Computed values

Ag6Cu3Al2In (space group C2/m) by BLYP -> electronic density of states near the Fermi level (within about 0.4 eV) 0.300 states/eV per atom
SrNi4In2 (100) surface (space group I4/mcm), t_film = 7.8 Å by PBEsol -> surface energy σ 1.3 J/m^2
BaSrPt2Sn6 (space group Amm2) by PBEsol -> mean atomic volume 26 Å^3/atom
Rb2LiVBr6 (space group P-3m1), neutral point defect Va_Rb, 30 atoms per supercell by HISS -> total spin moment m_s of the cell 5.093 μ_B, largest local spin magnetic moment μ_spin 1.911 μ_B
WMoS2Te2, point defect As_S (next to 1 Mo and 2 W) in a sheet, 1-in-12 replacement by PBEsol (remark: doubtful) -> ionization energy 4.4 eV
Mo2Ga2C (space group P63/mmc), O substituting for C, 25% O by LDA (remark: doubtful: the cells may differ in a second way, such as a distortion that only some of them made, so their differences needn't come from the stated change) -> electronic density of states near the Fermi level (within about 0.4 eV) 0.482 states/eV per atom
HfTiW14 (space group Cmmm), neutral point defect Hf_W (site 1 of 6), 32 atoms per supercell by r²SCAN -> electronic density of states near the Fermi level (within about 0.4 eV) 0.523 states/eV per atom
YPd2Sn, film with its surfaces parallel to the (110) planes, ≈7 Å thick, Pd → Rh substitution at the outermost Pd sites by LDA -> E_vac − E_F 4.0 eV
Ge7Si5 (space group Pm) by r²SCAN -> unit-cell parameter a 6.816 Å, cell length b 3.938 Å, c 9.641 Å
Ag2Al (space group C2/c) by PET-OMat-S (machine-learned potential) -> formation energy per atom -0.1 eV/atom
BaNiPdP4 (space group I-4m2) by PET-OMat-S (machine-learned potential) -> mean atomic volume 19 Å^3/atom
L12 Pt3Sn, point defect Mo_Sn, 1-in-8 replacement by r²SCAN -> substitution energy E_sub 1.2 eV